Simulation summary

•C≡Si3 defect near the interface of SiO2 on polar-face 4H-SiC in model 3, 0.8 Å into the 4H-SiC from interface 2, the C face, (000-1), of 4H-SiC against SiO2, total charge +1, reaction: C-H → bare C + H in a nearby bond by DFT-HSE06 (remark: one path at one site in one model; the bonds that change differ from those named; this method missed its lab check) → energy of the transition state relative to the neutral passivated site alone and a hole at the valence edge of 4H-SiC 3.15 eV, energy of the final state relative to the neutral passivated site alone and a hole at the valence edge of 4H-SiC 2.31 eV